First-principles data

hybrid DFT (HSE06) gives Zr on W's site beside a vacancy of S in free-standing monolayer 2H-WS2 (remark: such values missed their lab check) a (0/−) defect level above the top of the valence band of 0.86 eV, a (0/−) defect level below the bottom of the conduction band of 1.51 eV, an ε(0/-1) vs. vacuum of -5.26 eV, a (−/2−) defect level above the top of the valence band of 1.81 eV, a (−/2−) defect level below the bottom of the conduction band of 0.55 eV and an ε(-1/-2) vs. vacuum of -4.30 eV.

DFT-PBEsol gives wurtzite ZnO with Ca on 25% of the cation sites (stress-free, one quasi-random Zn36Ca12O48 cell) (remark: the same calculation in r2SCAN+rVV10 missed its lab check) an electronic dielectric constant in the basal plane of 4.38 and an extraordinary component of the high-frequency dielectric tensor, E ∥ c of 4.43.